First-principles data

formula  symmetry  system  method  remark  result
tetragonal SnIn2ZnP4  No. 121  neutral vacant Zn site  r2SCAN meta-GGA  -  change in net magnetic moment per vacancy 0.00 Bohr magnetons
KAu6In4  P-6  -  r2SCAN+rVV10  -  enthalpy of formation -0.26 eV atom⁻¹
tetragonal RuTi15Pb16O48  No. 139  -  r2SCANh  -  enthalpy of formation -2.44 eV atom⁻¹
orthorhombic PdGeS  No. 29  -  HSE06 hybrid DFT  -  calculated Eg (direct) 0.97 eV
tetragonal Zr21S8  No. 87  -  r2SCAN meta-GGA  -  G-modulus 58 GPa; Young's modulus E 150 GPa
cubic Zr3CaN4  No. 221  (1 0 0) surface  r2SCAN meta-GGA  -  surface energy 1.25 J/m²
triclinic Zr7N8  No. 2  (1 -1 2) surface  GGA-PBEsol  -  electron work function 2.56 eV
orthorhombic BiRhSr  No. 62  -  r2SCAN meta-GGA  -  Fermi velocity (RMS average) 4.10 10⁵ m/s; ωp (E ∥ a) 2.70 eV; ωp (E ∥ b) 3.63 eV; c-axis plasma energy ħω_p 3.09 eV
orthorhombic GaTi3O  No. 63  -  r2SCAN meta-GGA  -  enthalpy of formation -1.46 eV atom⁻¹
tetragonal Pd6FeTi  No. 123  (1 1 2) surface  r2SCAN meta-GGA  -  oxygen adsorption energy calculated with the r²SCAN functional -0.73 eV; E_ads of OOH (r2SCAN) 2.45 eV; difference in adsorption energy (O minus OOH) at the r2SCAN level -3.18 eV
Ti5O8  P1  -  r2SCAN meta-GGA  the magnetic order is undecided  magnetic moment 0.01 μ_B/atom
triclinic Mn6Li5O12  No. 1  -  r2SCAN+U  -  calculated bandgap 1.46 eV